When GeSe (orthorhombic, Pnma) is measured, the band gap is 1.1 eV (indirect). rhombohedral GeSe was studied in HSE06 with spin-orbit coupling, where its calculated band gap Eg equals 0.59 eV.

Within DFT-HSE06, wadeite-type O9Si3TiTl2 is found to have a calculated band gap Eg of 4.36 eV.

Experiment gives IrO4Sr2 (I41/acd) a band gap of 0.24 eV. IrO4Sr2 (P-62m) was studied in DFT-HSE06, where its calculated band gap Eg equals 1.59 eV.

CaLiO6TaTi (P2_1) was studied in DFT-HSE06, where its calculated band gap Eg equals 4.85 eV.